DFT results

Formula & Symmetry & Method & Formation energy [eV per atom] \\
\hline
CuAu2Zn2Ga & P-3m1 & r2SCAN & -0.12 \\